First-principles data

Crystal & System & Functional & Remark & Initial-state contribution to the In 1s binding energy shift from the average over In atoms in the defect-free film [eV] & Initial-state indium 1s core-electron binding energy minus that of the same atom without the defect [eV] \\
\hline
low-density a-InGaZnO$_{4}$ (ρ = 4.75 g/cm³) & In atom (bonded to 5 O; to 4 O without the defect; 3.06 Å from the defect) at interstitial H (charge +1; as a hydroxyl; nearest metals Zn at 2.6 Å, Zn at 2.6 Å and In at 3.1 Å) & DFT-r2SCAN & not checked against measurements; a learned potential made the glass; without the cell's charged background, about 0.2 eV higher per unit of positive charge; with the core hole its sign may differ & 0.22 & 0.36 \\
amorphous oxide with a metal composition of In:Ga:Zn = 3:1:2 & In atom (bonded to 5 O; 3.98 Å from the defect) at interstitial H (charge -1; as H on metal; nearest metals In at 1.8 Å, Ga at 2.2 Å, Zn at 2.3 Å, In at 3.1 Å and In at 3.3 Å) & DFT-r2SCAN & not checked against measurements; a learned potential made the glass; usually not the lowest form at this charge; without the cell's charged background, about 0.2 eV higher per unit of positive charge; with the core hole its sign may differ & 0.01 & 0.04 \\
amorphous In-Ga-Zn oxide (In:Ga:Zn = 2:1:1) & In atom (bonded to 6 O; 3.60 Å from the defect) at interstitial H (charge -1; as a hydroxyl; nearest metals Zn at 2.4 Å, Ga at 2.9 Å, In at 2.9 Å, In at 2.9 Å and In at 3.0 Å) & DFT-r2SCAN & not checked against measurements; a learned potential made the glass; it may ionize in a larger cell; metals trap two of the electrons, and in HSE06 such forms are almost never as stable as charge +1; without the cell's charged background, about 0.2 eV higher per unit of positive charge; with the core hole its sign may differ & -0.37 & -0.11 \\